{"formula": "indium-doped wurtzite Ga0.75Sc0.25N (12.5% of cation sites)", "case": "stress-free, single Ga30Sc12In6N48 special quasirandom structure, collective polarization reversal through the hexagonal-BN-like intermediate", "xc": "DFT-LDA", "remark": "not checked against measurements", "ferroelectric switching barrier [meV per formula unit]": 234.8, "total energy change on polarization reversal with the dopant configuration frozen [meV per formula unit]": 3.8, "P_s = ΔP/2 along the c axis [μC/cm²]": 120.7}
{"formula": "scandium-doped wurtzite GaN (16.7% of cation sites)", "case": "Ga40Sc8N48 SQS (one configuration), (0001) film strained biaxially by 0%, homogeneous +P to -P or reverse switching through the layered hexagonal structure", "xc": "HSE06 on r2SCAN+rVV10 geometries", "remark": "not checked against measurements", "ferroelectric switching barrier [meV per formula unit]": 453.4}
{"formula": "polar Pca2₁ HfO2 with cation-site fractions of 12.5% La and 12.5% Ta", "case": "fully relaxed at zero stress, one Hf24La4Ta4O64 special quasirandom structure, uniform switching path that exchanges the polar and spacer layers", "xc": "GGA-PBEsol", "remark": "not checked against measurements; the polar phase is strongly distorted", "ferroelectric switching barrier [meV per formula unit]": 27.7, "total energy change on polarization reversal with the dopant configuration frozen [meV per formula unit]": -15.1, "P_s = ΔP/2 along the c axis [μC/cm²]": 40.6}
{"formula": "polar orthorhombic (Pca21) Hf0.5Zr0.5O2 with Sc on 6.25% of the cation sites and compensating vacancies on 1.56% of the O sites", "case": "(111) thin film, in-plane biaxial strain 0%, one Hf15Zr15Sc2O63 quasirandom supercell, homogeneous ferroelectric switching with the path passing through the tetragonal polymorph", "xc": "HSE06 on r2SCAN+rVV10 geometries", "remark": "not checked against measurements", "ferroelectric switching barrier [meV per formula unit]": 46.8}